Computed values

When HfSi₂ (No. 180) (keeping the TiSi₂ lattice) is calculated with DFT-PBEsol, the computed band gap is 0.00 eV. Experimentally, unstrained HfSi2 (Cmcm) has a band gap of 0 eV (metallic, no gap).

When FeCoNi5 (R3m) is calculated with PET-OMat-S (machine-learned potential), the incompressibility is 174 GPa.

We ran rVV10 on Sn₆H₁₈F₂N₂Pd (No. 12) (3 GPa) and found that its V/N is 12.2 Å3/atom.

When TiRhAgAl (I-4m2) is calculated with DFT-PBEsol, the V/N is 15.0 Å3/atom.

We ran CAM-B3LYP on C₂₀H₁₇N₃O₃ (No. 1) and found that its computed minimum vertical band gap is 6.960 eV.

When Cd₅OTe₄ (No. 119) is calculated with AK13, the average electron effective mass is 0.15 m_0.

We ran SOGGA on Zr2VSb (P4/mmm) and found that its V/N is 19.3 Å3/atom.

We ran DFT-PBEsol on Cd₃BeTeS₃ (No. 38) (keeping the BeHg₃TeS₃ lattice) and found that its computed minimum vertical band gap is 1.010 eV.